## ionizing collision of an electron with a free CHBrI molecule producing CHI + Br⁺ + 2e
r2SCAN-D4//ωB97X-D3(BJ) results
remark: not checked against measurements; a ground state's spin is unsure
thermochemical threshold energy at 0 K: 15.17 eV

## gas-phase electron-impact dissociative ionization e + MnCl(CO)₃ → MnCl(CO)₂⁺ + CO + 2e
ωB97M-V//ωB97X-D3(BJ) results
remark: not checked against measurements; far from the other functionals
thermochemical threshold energy at 0 K: 7.51 eV